At the rev-vdW-DF2 level, CH3CH2CHCH2/Ru(0001) shows a shortest C-Ru distance (adsorbate C, surface Ru) of 2.16 angstrom, a d_C–H of the adsorbed species of 1.15 angstrom and a longest C–C bond in the adsorbed species of 1.52 angstrom.